When Ga2AgCuSe4 (Aem2) is calculated with HSE (remark: doubtful: it includes the strain energy of another functional's geometry), the formation enthalpy is -0.56 eV per atom. We ran MACE-MPA-0 (machine-learned potential) on Al4Ni6Rh3Ag3 (Cm) and found that its formation enthalpy is -0.26 eV per atom. We ran GGA-PBEsol on Ce2S2Te (P-3m1) and found that its formation enthalpy is -1.77 eV per atom. We ran LDA on CeReIn5 (P4/mmm) and found that its formation enthalpy is -0.10 eV per atom.